formula	space group	case	theory	remark	result
(001)-oriented MoW$_2$ surface	I4/mmm, tetragonal	4.7 Å thick layer	WC	doubtful: it includes the strain energy of another functional's geometry	surface energy σ 4.6 J m-2
(11-20)-oriented Co$_6$Fe surface	R-3m, rhombohedral	6.1 Å thick layer	GGA-PBEsol	-	density of states within about 0.2 eV of the Fermi energy 1.153 states/eV per atom; spin polarization P close to the Fermi level -74.15 %; largest on-site spin moment 2.900 μB